Computed values

Formula	Space group	System	Method	Result
GaAl<sub>4</sub>Sb<sub>5</sub>	Imm2, No. 44	(010) facet, GaSb termination above AlSb and, on the other side, AlSb termination above AlSb, AlSb and AlSb	r²SCAN+rVV10	mean surface energy 0.72 J/m²; empty surface states below conduction bottom 0.49 eV; mean tensile surface stress averaged over directions 0.5 N/m
Sr<sub>3</sub>Cu<sub>2</sub>O<sub>5</sub>	Immm, No. 71	(112) facet, SrO termination above SrO, from the bulk band edges	DFT-r2SCAN	ionization potential 3.5 eV